Simulation summary

hydroxyl-terminated beta-Ga2O3 (010) surface carrying 5.8 OH/nm² at terminal sites and 5.8 OH/nm² at bridging sites, Mo atom (in F6Mo; bonded to 6 F, and to O of the surface) of reacted MoF6 (split into F5MoO (with O from the slab, on Ga) and F (on Ga)), coverage 0.73 per nm² by r2SCAN+rVV10 (remark: other products may be lower) => shortest bond length Mo-F 1.85 Å, longest bond length Mo-F 2.40 Å, bond length Mo-O (to the surface) 1.70 Å, height above the adsorbate-free surface's top heavy atom 1.9 Å